compound  symmetry  case  functional  remark  result
ordered InP0.75Sb0.25  R3m  (11-20) facet, 4.3 Å film  r2SCAN  -  electron affinity (EA) 3.50 eV
marcasite-type OsTe2  -  (010) facet, 6.4 Å film  LDA  doubtful: it includes the strain energy of another functional's geometry  specific surface energy 1.30 J/m2
Sn3S4Se2  R3  two-dimensional structure, 3 layers  rVV10  -  computed Eg (direct) 0.872 eV
intermetallic ZrTiZnGa  I-4m2  vanadium-for-zirconium substitution, 1 in 8  HSE06  -  energy of substitution 0.57 eV
intermetallic Pt4Cu3Sn  I4/mmm  (100) facet, 8.0 Å film  SevenNet-0 (machine-learned potential)  -  specific surface energy 1.41 J/m2
NbWMo2Co12  Imm2  neutral Co vacancy (site 2 of 6), 32-atom cell, from the pure elements  PBEsol  -  formation enthalpy 2.16 eV
intermetallic HfAu5  C2/m  (100) facet, 17.6 Å film  BLYP  doubtful: it includes the strain energy of another functional's geometry  specific surface energy 0.33 J/m2
zirconium platinum germanide (ZrPtGe)  Pnma  (010) facet, 7.9 Å film  PBEsol  -  specific surface energy 2.24 J/m2
La8Sb4AsS3  C2/m  -  PBEsol  -  bulk modulus B0 67 GPa
Ru8PtRh3  P1  close pair  HSE06  doubtful: it includes the strain energy of another functional's geometry  binding energy Eb of the defect pair (negative for attraction) -0.059 eV
intermetallic Ir7Rh2  P-31m  -  BEEF-vdW  -  computed E_gap 0.00 eV
intermetallic WCo5Al4  P4/mmm  (110) facet, 7.8 Å film  PET-OMat-S (machine-learned potential)  -  specific surface energy 2.31 J/m2
PbSn4STe4  I4/mmm  -  rev-vdW-DF2  -  formation energy -0.36 eV atom⁻¹
tantalum niobium tungsten carbide (Ta2NbWC2)  P3m1  neutral Nb_W, 24-atom cell, from the pure elements  r2SCAN+rVV10  -  formation enthalpy -0.88 eV
barium silver gallium germanide (Ba2AgGa4Ge3)  P-4m2  neutral Ga_Ge (5-fold site), 30-atom cell, from the pure elements  optB88-vdW  doubtful: it includes the strain energy of another functional's geometry  formation enthalpy -0.22 eV
intermetallic Hf6CuGa2  P-62m  Si_Ga, 1 in 6  MS1  doubtful: it includes the strain energy of another functional's geometry  energy of substitution -0.37 eV